Ge-doped (11-22)[1-100] symmetric tilt GB in hcp Ru, segregation site: most open Ru, boundary area per solute atom = 0.95 nm²
functional: r2SCAN
remark: this method missed its lab check
E<sub>seg</sub> vs. substitutional solute in bulk Ru (E<sub>seg</sub> < 0: segregation favored): -0.34 eV